Computed values

PET-OMat-S (machine-learned potential) run on PtPd5GeSi2 (Amm2), Cu_Pd defect (site 3 of 3), 1/20 substitution finished: energy of substitution = 0.8 eV
r²SCAN run on Cd6HgTe7 (R3m), neutral Vac_Cd defect (site 6 of 6), 42 atoms per supercell finished: mean radial shift ⟨Δr⟩ of the defect's first neighbours (negative if inward) = -0.239 Å, maximum host-atom displacement Δr_max = 0.335 Å
r²SCAN run on NiCu3Al2 (P3m1), Zn substituting for Al (site 1 of 4), 8.33% Zn finished: lattice parameter a = 2.654 Å, lattice parameter c = 24.44 Å, average distance from the dopant site to its 12 nearest neighbors = 2.609 Å, ΔV/V (per-atom volumes) = -0.281 %
r²SCAN run on In2AlAs3 (Pm), Sn_Al defect (site 1 of 2), 1/4 substitution finished: lattice parameter a = 7.342 Å, b-axis length = 4.283 Å, lattice parameter c = 10.39 Å, average distance from the dopant site to its 4 nearest neighbors = 2.687 Å, ΔV/V (per-atom volumes) = 2.988 %
HSE06 run on Rh2ZnPdBi8 (I4/mmm) finished: cell volume per atom = 26 Å3/atom
PBEsol run on FePd5Au2 (I4/mmm), Os_Fe defect, 1/4 substitution finished: density of states N(E) averaged over approximately E_F ± 0.4 eV = 1.078 states/eV per atom, spin polarization near E_F = -8.31 %, total magnetic moment per cell = 2.847 μ_B, maximum local spin moment = 3.358 μ_B
MACE-MPA-0 (machine-learned potential) run on Ag3SiTe4 (Pmn21) finished: bulk modulus = 34 GPa
MS0 run on Zr2PtGe (P21/m), (010) slab, slab thickness = 3.9 Å (remark: doubtful: it includes the strain energy of another functional's geometry) finished: surface energy = 1.9 J/m²
r2SCAN+rVV10 run on PtTe (R-3m), Cr_Pt defect, 1/14 substitution finished: density of states N(E) averaged over approximately E_F ± 0.4 eV = 0.464 states/eV per atom, spin polarization near E_F = -0.54 %, total magnetic moment per cell = 2.893 μ_B, maximum local spin moment = 3.160 μ_B
PBEsol+U run on Sc2Co3Ga (R-3m), Ti_Sc defect, 1/8 substitution finished: density of states N(E) averaged over approximately E_F ± 0.4 eV = 1.242 states/eV per atom
r2SCAN-L run on Mg7Zn2Al2 (C2/m), (010) slab, slab thickness = 8.2 Å finished: theoretical electronic band gap = 0.0 eV
PBEsol+DMFT run on RuPt (P4/nmm), (110) slab, slab thickness = 3.8 Å finished: largest lasting magnetic moment of any d shell in the paramagnetic regime = 0.352 μ_B, max. instantaneous d moment = 1.663 μ_B, quasiparticle mass enhancement 1/Z = 1.280
LDA run on Sc2Cu2Si3 (P21/m), neutral Cu_Sc defect (12-fold site), 28 atoms per supercell finished: density of states N(E) averaged over approximately E_F ± 0.4 eV = 0.263 states/eV per atom
BLYP run on TaTiSi2 (R-3m), (11-20) slab, slab thickness = 3.6 Å (remark: doubtful: it includes the strain energy of another functional's geometry) finished: surface energy = 1.3 J/m²
SG4 run on Ag2Cu3, slab model of the (101) surface, ~8 Å thick finished: WF = 4.3 eV
PBEsol run on ZrTaCoSi2 (I-4m2), Zn_Co defect, 1/5 substitution finished: density of states N(E) averaged over approximately E_F ± 0.4 eV = 0.776 states/eV per atom, spin polarization near E_F = -2.03 %, total magnetic moment per cell = 5.88 μ_B, maximum local spin moment = 1.004 μ_B
PET-OMat-S (machine-learned potential) run on CdSn5Se6 (C2/m), (010) slab, slab thickness = 12.5 Å finished: surface energy = 0.2 J/m²
PBEsol run on Ba3Ca, slab model of the (110) surface, around 14 angstroms thick, outermost barium swapped out for lanthanum finished: WF = 2.8 eV
PBEsol run on CdZn2STe2 (C222) finished: density of states N(E) averaged over approximately E_F ± 0.4 eV = 0.044 states/eV per atom
HSE06 run on TiNiCu2, slab model of the (001) surface, ~10 Å slab cut parallel to {001} of the tetragonal parent structure, with Ag occupying the outermost Cu sites finished: density of states N(E) averaged over approximately E_F ± 0.2 eV = 0.420 states/eV per atom
OFR2 run on RuPdAs (F-43m), P_As defect, 1/16 substitution (remark: doubtful: it includes the strain energy of another functional's geometry) finished: energy of substitution = -0.8 eV
BEEF-vdW run on Ta4MoC4 (I4/m) finished: density of states N(E) averaged over approximately E_F ± 0.2 eV = 0.256 states/eV per atom
TASK run on CdHgTe2 (Pnma), (001) slab, slab thickness = 6.0 Å finished: E_vac − E_CBM = 3.6 eV
SevenNet-0+D3(BJ) (machine-learned potential) run on Ca2HFCl2 (P-4m2) finished: bulk modulus = 58 GPa